## rhombohedral Al2BiLuO6 (R3), -1.2% (0001) biaxial strain
HSE06@PBE results
calculated band gap: 4.32 eV

## orthorhombic Cu9Mn2Hf3P7 (Amm2)
GGA-PBE results
net moment: 0.00 μB/atom

## orthorhombic ZrAg2BaTe4 (Cmm2), pressure: 2 GPa
HSE06@PBE results
calculated smallest direct gap: 2.091 eV

## monoclinic ordered W0.5Mo0.5GeSi (Cm), -1% (010) biaxial strain
SevenNet-l3i5 (machine-learned potential) results
energy relative to the unstrained cell: 2.715 meV/atom
mean in-plane stress, positive in tension: -3.043 GPa

## bcc Fe (Im-3m)
GGA-PBE results
density: 8.192 g/cm³
mean distance to the nearest neighbour: 2.450 Å
lattice constant a: 2.829 Å
mean distance from the Fe site to its 8 nearest neighbours: 2.450 Å
measured: density 7.86 g/cm³ (bc cubic, 293 K), a = 2.87 Å (approximate)

## cubic NaH (Fm-3m)
MACE-MPA-0 (machine-learned potential) results
energy of formation: -0.26 eV/atom
measured: formation enthalpy -13.6 kcal/mol (298 K)

## SrBiO2Br (Cmcm)
HSE results
calculated band gap: 4.26 eV

## hexagonal W5N6 (P6_3/mcm), using the Ta5N6 cell parameters
DFT-LDA results
calculated band gap: 0.00 eV